the gas-phase reaction e + Mo(CO)(NH3) → CO⁺ + Mo(NH3) + 2e was studied in r2SCAN-D4//ωB97X-D3(BJ) (remark: not checked against measurements; a ground state's spin is unsure), where its thermochemical threshold at 0 K equals 15.40 eV. Within r2SCAN-D4//ωB97X-D3(BJ), the gas-phase dissociative ionization e⁻ + Ru(acac)(cod) → Ru(cod)⁺ + acac + 2 e⁻ (acac: acetylacetonato, cod: 1,5-cyclooctadiene) (remark: not checked against measurements) is found to have a thermochemical threshold at 0 K of 10.41 eV. Within ωB97M-V//ωB97X-D3(BJ), the gas-phase dissociative electron attachment e⁻ + SiMe3(OCH2CF3) → SiMe3 + OCH2CF3⁻ (remark: not checked against measurements) is found to have a thermochemical threshold at 0 K of 2.75 eV. Within PBE0-D3(BJ)//ωB97X-D3(BJ), the gas-phase dissociative ionization e⁻ + LaOF → LaO + F⁺ + 2 e⁻ (remark: not checked against measurements) is found to have a thermochemical threshold at 0 K of 23.44 eV. dissociative ionization of gaseous Pt(CO)2(NH3) to Pt(CO)(NH3)⁺ + CO + 2e⁻ by electron impact was studied in PBE0-D3(BJ)//ωB97X-D3(BJ) (remark: not checked against measurements), where its thermochemical threshold at 0 K equals 8.61 eV. Within r2SCAN-D4//ωB97X-D3(BJ), the gas-phase ion-pair formation e⁻ + AlMe2 → AlMe⁺ + CH3⁻ + e⁻ (remark: not checked against measurements) is found to have a thermochemical threshold at 0 K of 9.69 eV. the gas-phase dissociative ionization e⁻ + MnCl → Mn + Cl⁺ + 2 e⁻ was studied in PBE0-D3(BJ)//ωB97X-D3(BJ) (remark: not checked against measurements), where its thermochemical threshold at 0 K equals 16.72 eV. the gas-phase dissociative electron attachment e⁻ + SiBr(NMe2)2 → SiBr(NMe2) + NMe2⁻ was studied in PBE0-D3(BJ)//ωB97X-D3(BJ) (remark: not checked against measurements), where its thermochemical threshold at 0 K equals 1.60 eV. Within B2GP-PLYP-D3(BJ)//ωB97X-D3(BJ), the gas-phase dissociative electron attachment e⁻ + Si(vinyl)F → SiF⁻ + C2H3 (remark: not checked against measurements) is found to have a thermochemical threshold at 0 K of 2.87 eV. Within r2SCAN-D4//ωB97X-D3(BJ), the gas-phase dissociative ionization e⁻ + TaF(OH) → Ta(OH)⁺ + F + 2 e⁻ (remark: not checked against measurements; a ground state's spin is unsure) is found to have a thermochemical threshold at 0 K of 13.63 eV. the process GeH2I(g) + e⁻ → GeHI(g) + H⁺(g) + 2e⁻ was studied in PBE0-D3(BJ)//ωB97X-D3(BJ) (remark: not checked against measurements), where its thermochemical threshold at 0 K equals 15.58 eV. Within ωB97M-V//ωB97X-D3(BJ), the gas-phase dissociative electron attachment e⁻ + TaMeCl → TaMe + Cl⁻ (remark: not checked against measurements; a ground state's spin is unsure) is found to have a thermochemical threshold at 0 K of 1.10 eV. Within ωB97M-V//ωB97X-D3(BJ), the gas-phase dissociative electron attachment e⁻ + SiH3(NHMe) → SiH3 + NHMe⁻ (remark: not checked against measurements) is found to have a thermochemical threshold at 0 K of 3.72 eV. gas-phase negative ion formation via e⁻ + GeBr2I → GeBr2⁻ + I was studied in ωB97M-V//ωB97X-D3(BJ) (remark: not checked against measurements), where its thermochemical threshold at 0 K equals -0.86 eV. the gas-phase ion-pair formation e⁻ + Ga(OMe)2 → Ga(OMe)⁺ + OCH3⁻ + e⁻ was studied in PBE0-D3(BJ)//ωB97X-D3(BJ) (remark: not checked against measurements), where its thermochemical threshold at 0 K equals 8.91 eV. the gas-phase dissociative electron attachment e⁻ + SbOBr2 → SbBr2 + O⁻ was studied in B2GP-PLYP-D3(BJ)//ωB97X-D3(BJ) (remark: not checked against measurements), where its thermochemical threshold at 0 K equals 1.42 eV.